First-principles data

ordered Ga₁.₅Al₀.₅NAs (Cm, no. 8) was studied in PET-OMat-S (machine-learned potential), where its ΔEf equals -0.21 eV atom⁻¹.
Within DFT-HSE06, B1 Co1 La1 N1 (P4/nmm, no. 129) is found to have a softest optical mode frequency at q = 0 (negative if unstable) of 111.3 cm⁻¹.
Within DFT-r2SCAN, KLaIn2I5Cl (P1) is found to have a ΔEf of -1.47 eV atom⁻¹.
Within PET-OMAD-S+D3(BJ) (machine-learned potential), Al3 As4 In3 Sb2 (P3m1, no. 156) (P = 3 GPa) is found to have a volume per atom of 25.5 A^3/atom.
Al5 Ta1 Ti2 (Pmmm, no. 47) was studied in DFT-r2SCAN, where its bulk elastic modulus equals 129 GPa.
Within PET-OMat-S (machine-learned potential), In2 Ti3 (R3̄m, no. 166) is found to have a bulk elastic modulus of 95 GPa.
Within DFT-HSE06, Fr1 I2 K1 (R3̄m, no. 166) is found to have a calculated direct band gap of 4.556 eV.
Within DFT-HSE06, C1 In2 N1 Sc4 (P3̄m1, no. 164) (remark: doubtful: it includes the strain energy of another functional's geometry) is found to have a ΔEf of -0.99 eV atom⁻¹.